Computed values

Q: What does r2SCAN+rVV10 give for Pa6P2Te3S [C2/m]?
A: The average Bader volume of Pa is 22.2 Å³, the average Bader volume of P is 22.8 Å³, the average Bader volume of Te is 32.5 Å³ and the average Bader volume of S is 21.2 Å³.

Task: estimate the r²SCAN result for Sr2Rh2ZnGa [Ibam].
Answer: average Bader volume of Sr 21.2 Å³, average Bader volume of Rh 31.3 Å³, average Bader volume of Zn 15.6 Å³ and average Bader volume of Ga 15.4 Å³

Task: estimate the r²SCAN result for Pd4GeSi3 [No. 6].
Answer: average Bader volume of Pd 16.9 Å³, average Bader volume of Ge 14.7 Å³ and average Bader volume of Si 12.9 Å³

Task: estimate the r²SCAN result for SnPd6Cr [No. 123].
Answer: average Bader volume of Cr 10.9 Å³, average Bader volume of Pd 16.2 Å³ and average Bader volume of Sn 15.3 Å³

Q: What does r²SCAN give for Ir6RhW5 [No. 71]?
A: The average Bader volume of W is 12.9 Å³, the average Bader volume of Rh is 14.0 Å³ and the average Bader volume of Ir is 16.4 Å³.

Q: What does r²SCAN give for MnPd6Sb2 [C2/m]?
A: The average Bader volume of Mn is 11.2 Å³, the average Bader volume of Pd is 16.6 Å³ and the average Bader volume of Sb is 17.9 Å³.

Q: What does r²SCAN give for Zn4PtPdTi2 [No. 115]?
A: The average Bader volume of Ti is 10.1 Å³, the average Bader volume of Pd is 19.9 Å³, the average Bader volume of Pt is 22.5 Å³ and the average Bader volume of Zn is 13.4 Å³.

Task: estimate the r2SCAN+U result for MoCoRa2O6 [No. 225].
Answer: average Bader volume of Ra 23.4 Å³, average Bader volume of Co 9.6 Å³, average Bader volume of Mo 8.4 Å³ and average Bader volume of O 12.4 Å³

Q: What does r2SCAN+rVV10 give for C14H34N4O4 [No. 2]?
A: The average Bader volume of C is 7.4 Å³, the average Bader volume of H is 5.5 Å³, the average Bader volume of O is 16.0 Å³ and the average Bader volume of N is 16.7 Å³.

Q: What does r2SCAN+U give for WInBa2O6 [No. 139]?
A: The average Bader volume of Ba is 21.9 Å³, the average Bader volume of In is 10.9 Å³, the average Bader volume of W is 9.5 Å³ and the average Bader volume of O is 13.0 Å³.

Q: What does r2SCAN+U give for OsCuNaO5 [No. 15]?
A: The average Bader volume of Na is 9.2 Å³, the average Bader volume of Cu is 11.8 Å³, the average Bader volume of Os is 9.2 Å³ and the average Bader volume of O is 14.2 Å³.

Q: What does r²SCAN give for Ca3N2 [C2/m]?
A: The average Bader volume of Ca is 13.6 Å³ and the average Bader volume of N is 22.3 Å³.

Task: estimate the r²SCAN result for AlAu4Mg2La [No. 166].
Answer: average Bader volume of La 22.8 Å³, average Bader volume of Mg 6.2 Å³, average Bader volume of Au 29.6 Å³ and average Bader volume of Al 8.0 Å³

Task: estimate the r2SCAN+rVV10 result for C22H22N6O4 [No. 2].
Answer: average Bader volume of C 9.1 Å³, average Bader volume of H 5.7 Å³, average Bader volume of O 17.1 Å³ and average Bader volume of N 13.2 Å³

Q: What does r²SCAN give for ZnRh2Y2 [No. 15]?
A: The average Bader volume of Y is 16.0 Å³, the average Bader volume of Rh is 24.8 Å³ and the average Bader volume of Zn is 17.8 Å³.

Task: estimate the r²SCAN result for Al3Au2Ba [No. 63].
Answer: average Bader volume of Ba 27.3 Å³, average Bader volume of Au 30.5 Å³ and average Bader volume of Al 13.5 Å³